Simulation summary

Ga migration along Ge–O–Si²⁺ (Ge on a Si²⁺ site) at the Si(001)/SiO$_{2}$ interface under +3.0% strain (model B, across bridge 13, Si–O–Si angle 143°) by PET-MAD (a learned potential) => ΔE of the hop 1.11 eV, E$_{m}$ 1.38 eV
elementary diffusion step of lead along O–Si(IV)–O at the SiO$_{2}$/Si(110) interface with +5.0% applied strain (model A, around site 8, Si–O–Si bridge angles 129° and 153°) by PET-MAD (a learned potential) => formation energy with respect to the atom in crystalline silicon 1.86 eV, ΔE of the hop -0.918 eV
Al hopping along Si¹⁺-Si²⁺-O at a Si(110)/SiO2 interface, model A (entry 3: Si-Si 2.31 Å, Si-O-Si 128°) by PET-MAD (a learned potential) => formation energy with respect to the atom in crystalline silicon -0.131 eV, E$_{m}$ 1.61 eV
substitutional Se on Si site 2 (2 Ge and 2 Si neighbours) in plane 2 of the a-Ti$_{0.50}$(Si,Ge)0.50/Si$_{0.5}$Ge$_{0.5}$ contact (wide sample 7) by DFT-r2SCAN => extra volume due to the impurity atom 7.86 Å³, E$_{res}$ after dopant removal 0.00071 eV, absolute value of the volume change that persists after the dopant is removed 0.093 Å³
O$_{2}$ on an Ir(111)-supported Rh monolayer precovered with 1/4 ML of oxygen by the mean of r²SCAN and BEEF-vdW => activation barrier for dissociation of O$_{2}$ 0.00 eV, reaction energy for dissociative O$_{2}$ adsorption -2.84 eV, WF before O$_{2}$ adsorption 5.74 eV
(10-14) grain boundary in ruthenium doped interstitially with oxygen at position 1 by PET-MAD (a learned potential) => energy of segregation per defect -2.09 eV, γ$_{GB}$ 0.341 J m⁻², GB excess volume 0.418 Å
O/Rh(1 ML)/Os(0001) (ε = +3%) by the mean of r²SCAN and BEEF-vdW => O adsorption energy at 1/4 ML coverage -1.88 eV, ΔE$_{ads}$(O, 1/4 → 1/2 ML) -1.43 eV, incremental adsorption energy of O from 1/2 to 1 ML coverage -1.00 eV, adsorbate-induced work function change at 1/4 ML 0.43 eV, perpendicular stretch frequency ν$_{⊥}$ of O adatoms at 1/4 ML 409 cm-1, swap energy of the two topmost layers of the oxygen-covered surface 0.15 eV per atom
Ru (10-14) grain boundary (structure 2) with a vacancy at the loose site by PET-MAD (a learned potential) => energy of segregation per defect 0.0402 eV, γ$_{GB}$ 2.91 J m⁻², GB excess volume 0.838 Å
Σ5(310) grain boundary in molybdenum with one carbon atom in interstice 1 and another replacing the host atom at the tight site by LDA (VASP, on a learned potential's structure) => energy of segregation per defect -1.79 eV, γ$_{GB}$ -1.97 J m⁻²
B_Si at the a-Ti$_{0.50}$(Si,Ge)0.50/Si$_{0.5}$Ge$_{0.5}$ interface (sample 3, plane 2, site 1, coordinated by 4 Si) by r²SCAN (VASP, relaxed) => segregation energy relative to the bulk 0.038 eV, electron SBH shift 0.167 eV, extra volume due to the impurity atom -14.8 Å³
amorphous Zr$_{0.50}$Si$_{0.50}$ contact on Si (sample 2) with P at void site 2 of the film, next to 3 Zr and 3 Si atoms by r²SCAN (VASP, relaxed) => segregation energy relative to the bulk -1.40 eV, electron SBH shift 0.0975 eV, extra volume due to the impurity atom 4.47 Å³
O/Hf(0001) (ε = -3%) by the mean of r²SCAN and BEEF-vdW => O adsorption energy at 1/4 ML coverage -6.12 eV, ΔE$_{ads}$(O, 1/4 → 1/2 ML) -5.87 eV, incremental adsorption energy of O from 1/2 to 1 ML coverage -5.11 eV, perpendicular stretch frequency ν$_{⊥}$ of O adatoms at 1/4 ML 455 cm-1, swap energy of the two topmost layers of the oxygen-covered surface 0.00 eV per atom
a Σ3 twist (110) grain boundary in Cu with S for its roomy atom by DFT-r2SCAN => energy of segregation per defect -0.614 eV, γ$_{GB}$ 0.459 J m⁻², GB excess volume 0.896 Å, area-specific resistance 0.6628 fΩ m²
Cu Σ5(100) twist boundary with V_Cu at the loose site and V_Cu at the tight site by PET-MAD (a learned potential, grain ang: 18, relaxed ang: 13) => energy of segregation per defect 0.0332 eV, γ$_{GB}$ 2.05 J m⁻², GB excess volume 0.784 Å
S migration along the Sn–Se–Ge path at the Si(111)/SiO$_{2}$ interface, with Sn, Se and Ge replacing Si¹⁺, O and Si⁴⁺, respectively (model C, across 20, Si–O–Si angle 135°) by r²SCAN (VASP, relaxed, test path: True) => ΔE of the hop 0.0627 eV, E$_{m}$ 0.984 eV
O/Pt(1 ML)/Ir/Pd(111) (ε = +3.5%) by BEEF-vdW (Quantum ESPRESSO) => O adsorption energy at 1/4 ML coverage -1.09 eV, ΔE$_{ads}$(O, 1/4 → 1/2 ML) -0.842 eV, incremental adsorption energy of O from 1/2 to 1 ML coverage -0.187 eV, perpendicular stretch frequency ν$_{⊥}$ of O adatoms at 1/4 ML 359 cm-1
Li hopping along Si⁰-Si²⁺-O at a Si(001)/SiO2 interface, model A (entry 10: Si-Si 2.37 Å, Si-O-Si 138°) by PET-MAD (a learned potential) => ΔE of the hop -1.02 eV, E$_{m}$ 0.261 eV
Σ3(111) GB in Cu with interstitial H at site 1 in a 2× supercell by PET-MAD (a learned potential) => energy of segregation per defect 0.0255 eV, γ$_{GB}$ 0.0670 J m⁻², GB excess volume 0.142 Å
Σ3(111) GB in Cu with interstitial O at site 3 in a 3× supercell by LDA (Quantum ESPRESSO, on a learned potential's structure) => energy of segregation per defect -0.257 eV, γ$_{GB}$ -0.244 J m⁻²
monolayer Tc/Ru(0001) surface with adsorbed oxygen by r²SCAN (VASP, four layers) => O adsorption energy at 1/4 ML coverage -3.84 eV, adsorbate-induced work function change at 1/4 ML 0.15 eV, perpendicular stretch frequency ν$_{⊥}$ of O adatoms at 1/4 ML 534 cm-1
Rh Σ5(210) grain boundary with B at interstitial site 1 by PET-MAD (a learned potential) => energy of segregation per defect -1.11 eV, GB excess volume 0.549 Å
oxygen on Al(111) at +2% strain by r²SCAN (our DFT code, four layers) => O adsorption energy at 1/4 ML coverage -4.62 eV, ΔE$_{ads}$(O, 1/4 → 1/2 ML) -5.10 eV, adsorbate-induced work function change at 1/4 ML -0.17 eV, perpendicular stretch frequency ν$_{⊥}$ of O adatoms at 1/4 ML 387 cm-1
sample 9 of the contact of amorphous Ti$_{0.50}$Si$_{0.50}$ on silicon with Si replaced by Ga at plane 3, site 1 (4 Si neighbours) by r²SCAN (VASP, relaxed) => segregation energy relative to the bulk -1.07 eV, electron SBH shift 0.255 eV, extra volume due to the impurity atom -0.714 Å³
a Σ11(113) grain boundary in Cu with S in hole 2 and O for its tight atom, in a 2-fold cell by DFT-r2SCAN => energy of segregation per defect -0.318 eV, γ$_{GB}$ -0.125 J m⁻², GB excess volume 1.31 Å, area-specific resistance 1.586 fΩ m²
substitutional P on Si site 1 (1 Ge and 3 Si neighbours) in plane 3 of the a-Ti$_{0.50}$(Si,Ge)0.50/Si$_{0.5}$Ge$_{0.5}$ contact (wide sample 10) by r²SCAN (VASP, unrelaxed) => segregation energy relative to the bulk -0.715 eV, electron SBH shift -0.341 eV
Mo Σ3(111) GB with C (site 1) and O (site 3) interstitials plus substitutional O (small-volume site) by r²SCAN (CP2K, on a learned potential's structure) => area-specific resistance 2.115 fΩ m²
S for Ge in the film (site 13, with 3 Ti and 4 Ge as neighbours) at a contact of amorphous Ti0.50(Si,Ge)0.50 on Si0.5Ge0.5, wide sample 7 by PET-MAD (a learned potential, unrelaxed) => segregation energy relative to the bulk -1.33 eV
O-covered W(110) prepared by dosing 3 L of O$_{2}$ at 350 K by r²SCAN (VASP) => incremental adsorption energy per atom for the last O atoms -4.31 eV, ⟨E$_{ads}$(O)⟩ -4.26 eV
O/Ir(1 ML)/Pd/Cu(111) (ε = +4.2%) by PET-MAD (a learned potential) => O adsorption energy at 1/4 ML coverage -3.50 eV, ΔE$_{ads}$(O, 1/4 → 1/2 ML) -2.47 eV, incremental adsorption energy of O from 1/2 to 1 ML coverage -0.553 eV, perpendicular stretch frequency ν$_{⊥}$ of O adatoms at 1/4 ML 580 cm-1
oxygen on Ta(110) at -3.5% strain by the mean of r²SCAN and BEEF-vdW => O adsorption energy at 1/4 ML coverage -4.79 eV, adsorbate-induced work function change at 1/4 ML -0.31 eV, swap energy of the two topmost layers of the oxygen-covered surface 0.00 eV per atom
sample 3 of the contact of amorphous Zr$_{0.50}$Si$_{0.50}$ on silicon with Si replaced by Ga at plane 3, site 1 (4 Si neighbours) by a tunnelling model on HSE06 (VASP, unrelaxed) => log₁₀[ρ$_{c}$/(Ω cm²)] -9.04
amorphous Ti$_{0.50}$Ge$_{0.50}$ contact on Ge (sample 2) with C at void site 1 of the film, next to 3 Ti and 1 Ge atoms by a tunnelling model on r²SCAN (VASP, relaxed) => log₁₀[ρ$_{c}$/(Ω cm²)] -9.28